Calculated properties

hybrid DFT (HSE06) predicts that a (100)-oriented orthorhombic In1 La3 O6 surface (Cmc21) (terminated by half a plane of O over La, half a plane of O and LaInO2, from the bulk band edges) has an ionization potential of 6.36 eV.
hybrid DFT (HSE06) predicts that the (001) surface of BaGd2PdO5 (P4/mbm) (ending in half a plane of O over BaPd, from the bulk band edges) has an ionization potential of 6.33 eV.
hybrid DFT (HSE06) gives the (110) surface of ZnS2 (Pa-3) (ending in ZnS2 (out of Zn2S2) over S, from the bulk band edges) an ionization potential of 5.74 eV.
hybrid DFT (HSE06) gives a (010)-oriented orthorhombic Al2 N2 O3 Si1 Sr1 surface (P212121) (terminated by Sr over N (out of AlN), Al (out of AlN) and O, from the bulk band edges) an ionization potential of 6.62 eV.
hybrid DFT (HSE06) gives the (100) surface of InAl3P4 (P-43m) (ending in half a plane of InAl over 2 P, from the bulk band edges) an ionization potential of 5.95 eV.
hybrid DFT (HSE06) gives a (100)-oriented monoclinic strontium germanate surface (P21/c) (terminated by O over Sr, from the bulk band edges) an ionization potential of 6.04 eV.
hybrid DFT (HSE06) gives the (110) surface of ZnGaAlTe4 (I-4) (ending in half a plane of GaTe2 over Te, from the bulk band edges) an ionization potential of 6.09 eV.
DFT (r2SCAN) gives a (100)-oriented B-type scandia surface (terminated by half a plane of O over ScO, from the bulk band edges) an ionization potential of 7.08 eV.
hybrid DFT (HSE06) gives a (100)-oriented monoclinic C6H4Cl2CuN2S surface (P21/m) (terminated by 2 Cl over C4N2H2S, from the bulk band edges) an ionization potential of 7.73 eV.
hybrid DFT (HSE06) predicts that a (010)-oriented orthorhombic Br2 Cs2 Mn1 O6 V2 surface (Cmm2) (terminated by MnBr2 over O, from the bulk band edges) has an ionization potential of 7.86 eV.
DFT (r2SCAN) gives a (001)-oriented monoclinic silver indium diphosphate surface (P21/c) (terminated by half a plane of In over Ag, O, 2 O, 2 O, O, O, P, P, P, P, O, O, 2 O, 2 O, O, Ag, 2 In and Ag, from the bulk band edges) an ionization potential of 7.74 eV.
hybrid DFT (HSE06) predicts that a (101)-oriented tetragonal ordered CuGa0.5Al0.5Se2 surface (I-4) (terminated by Se over Ga, Se and Al, from the bulk band edges) has an ionization potential of 5.79 eV.
DFT (r2SCAN) gives a (110)-oriented orthorhombic silver gallium oxide surface (Pna21) (terminated by O over Ga and O, from the bulk band edges) an ionization potential of 6.81 eV.
hybrid DFT (HSE06) predicts that a (110)-oriented orthorhombic strontium magnesium fluoride surface (Cmc21) (terminated by F over Sr, from the bulk band edges) has an ionization potential of 8.94 eV.
hybrid DFT (HSE06) predicts that a (110)-oriented orthorhombic Be1 Cd1 Te2 surface (Pmc21) (terminated by CdBeTe over Te, from the bulk band edges) has an ionization potential of 5.43 eV.
hybrid DFT (HSE06) gives a (02-1)-oriented triclinic Cu1 In1 S5 Zn3 surface (P1) (terminated by CuZn3InS4 over S, from the bulk band edges) an ionization potential of 6.16 eV.
hybrid DFT (HSE06) gives the (01-12) surface of delafossite CuAlO2 (R-3m) (ending in O over CuAl, from the bulk band edges) an ionization potential of 5.76 eV.
r²SCAN+rVV10 predicts that the (10-11) surface of AgCSO3F3 (R-3) (ending in F over O (out of AgO), F, C (out of CF), S, O, F (out of CF), O, Ag (out of AgO) and F, from the bulk band edges) has an ionization potential of 8.32 eV.
r²SCAN+rVV10 predicts that a (100)-oriented monoclinic B1 K3 S3 surface (P21/c) (terminated by K over S, from the bulk band edges) has an ionization potential of 3.90 eV.
hybrid DFT (HSE06) gives a (010)-oriented monoclinic N4 Na2 O12 Pd1 surface (P21/c) (terminated by half a plane of O over N, 2 O, half a plane of O, O, N, Na, O, Pd, O, Na, N, O, 2 O, 2 O, N, N, 2 O, 2 O and O, from the bulk band edges) an ionization potential of 8.61 eV.
hybrid DFT (HSE06) gives a (10-11)-oriented rhombohedral Hf2 Ru3 Sb2 surface (R3m) (terminated by Sb over Ru, Hf, Ru, Sb and Ru, from the bulk band edges) an ionization potential of 4.31 eV.
DFT (r2SCAN) gives a (001)-oriented tetragonal Be1 Cd1 Ge2 P4 surface (I-4) (terminated by half a plane of P over BeGe, from the bulk band edges) an ionization potential of 5.68 eV.
hybrid DFT (HSE06) predicts that a (001)-oriented triclinic Ba1 Bi1 La1 O6 Sr1 surface (P-1) (terminated by 2 O over LaBi, from the bulk band edges) has an ionization potential of 5.96 eV.
hybrid DFT (HSE06) predicts that a (101)-oriented tetragonal yttrium thiophosphate surface (I41/acd) (terminated by 3 S over Y2S2 and 2 S, from the bulk band edges) has an ionization potential of 6.66 eV.
hybrid DFT (HSE06) predicts that a (001)-oriented tetragonal Bi1 Hf2 In1 Pd2 surface (I-42d) (terminated by 2 Pd over Hf2InBi, from the bulk band edges) has an ionization potential of 4.13 eV.
hybrid DFT (HSE06) predicts that the (001) surface of BaPt(PO4)2 (C2/m) (ending in half a plane of Ba over O, from the bulk band edges) has an ionization potential of 4.18 eV.
DFT (r2SCAN) predicts that a (010)-oriented triclinic Ba1 P8 surface (P-1) (terminated by P over BaP2, from the bulk band edges) has an ionization potential of 4.52 eV.
hybrid DFT (HSE06) gives the (100) surface of HfSe2S (P21/m) (ending in Se over Hf, from the bulk band edges) an ionization potential of 5.66 eV.
DFT (r2SCAN) gives a (112)-oriented orthorhombic Ag1 Ba2 F8 surface (Immm) (terminated by F over Ba, from the bulk band edges) an ionization potential of 7.71 eV.
hybrid DFT (HSE06) predicts that a (101)-oriented triclinic Bi4 O11 Ta2 surface (P-1) (terminated by 2 O (out of BiO2) over Bi (out of BiO2) and Bi, from the bulk band edges) has an ionization potential of 6.27 eV.
hybrid DFT (HSE06) gives the (101) surface of scheelite-type LuVO4 (I41/a) (ending in Lu over O, from the bulk band edges) an ionization potential of 7.04 eV.
DFT (r2SCAN) predicts that a (11-20)-oriented alpha-silicon nitride surface (P31c) (terminated by half a plane of N over Si, from the bulk band edges) has an ionization potential of 8.22 eV.